First-principles data

IrIn3 in Cmcm, Sn substituting for In (3-fold site), 1 in 18 | HSE06 (remark: doubtful: it includes the strain energy of another functional's geometry) | substitution energy: 0.16 eV
Zn6STe5 in Pm, point defect Al(Zn) (site 5 of 6), 1 out of 12 | PET-MAD-S 1.6 (machine-learned potential) | substitution energy: 0.38 eV
Sc4C3 in I-43d, point defect Bi(Sc), 1 out of 16 | WC (remark: doubtful: it includes the strain energy of another functional's geometry) | substitution energy: 4.24 eV
Sr2Pt3AgSb4 in C222, point defect K(Sr), 1 out of 6 | PBEsol | substitution energy: 1.65 eV
alpha-TiAu, point defect As(Au), 1 out of 16 | r²SCAN+SOC (remark: doubtful: it includes the strain energy of another functional's geometry) | substitution energy: 0.07 eV
chalcopyrite silver aluminium sulfide, point defect Ru(Ag), 1 out of 10 | PET-OMat-S (machine-learned potential) | substitution energy: 2.55 eV
PdAuO2 in P63/mmc, In substituting for Au, 1 in 8 | HSE06 (remark: doubtful: the cells may differ in a second way, such as a distortion that only some of them made, so their differences needn't come from the stated change) | substitution energy: -1.78 eV
Cd2HgS2Se in Imm2, point defect P(Se), 1 out of 5 | r²SCAN | substitution energy: 1.94 eV
V2CS in P63/mmc, point defect Zr(V), 1 out of 16 | PBEsol | substitution energy: -0.54 eV
Hf2TiInN in P4/mmm, W substituting for Ti, 1 in 6 | HSE06 (remark: doubtful: it includes the strain energy of another functional's geometry) | substitution energy: 1.62 eV
Al4P3As in P3m1, point defect Sb(As), 1 out of 4 | WC (remark: doubtful: it includes the strain energy of another functional's geometry) | substitution energy: 1.14 eV
SrTa3O6 in R3m, W substituting for Ta, 1 in 15 | PBEsol | substitution energy: 2.05 eV
B2 MnPd in Pm-3m, Si substituting for Pd, 1 in 16 | PBEsol | substitution energy: 0.40 eV
TaNb5As2P4 in P1, point defect W(Ta), 1 out of 4 | optB88-vdW (remark: doubtful: it includes the strain energy of another functional's geometry) | substitution energy: 1.09 eV
high-pressure clinoenstatite (magnesium metasilicate), point defect Ag(Si), 1 out of 8 | HSE06 | substitution energy: 12.41 eV
Sc3As2Te in P63/mmc, point defect P(Te), 1 out of 8 | PET-OMAD-S (machine-learned potential) | substitution energy: 0.24 eV
Hf3Cu2Zn3 in P-62m, point defect Ag(Cu), 1 out of 6 | HSE06 (remark: doubtful: it includes the strain energy of another functional's geometry) | substitution energy: 0.68 eV
Cd2Hg2SSe3 in Pm, point defect Te(S), 1 out of 4 | PET-OMAD-S (machine-learned potential) | substitution energy: 0.42 eV
beta-tellurium trioxide, point defect P(Te), 1 out of 8 | MACE-MPA-0 (machine-learned potential) | substitution energy: -0.24 eV
karrooite (magnesium dititanate), point defect Co(Ti), 1 out of 12 | r²SCAN | substitution energy: 8.17 eV
SrCaZn2Sn2 in P3m1, point defect Sc(Sr), 1 out of 4 | vdW-DF2 (remark: doubtful: it includes the strain energy of another functional's geometry) | substitution energy: 1.33 eV
Cu7GaSi2 in I4/mmm, point defect Al(Ga), 1 out of 5 | r²SCAN | substitution energy: -0.26 eV
SnGeSe4 in P1, Sb substituting for Se (site 3 of 4), 1 in 24 | PBEsol (remark: doubtful) | substitution energy: 0.83 eV
BaI2O6 in C2/c, point defect K(Ba), 1 out of 4 | PBEsol | substitution energy: 5.18 eV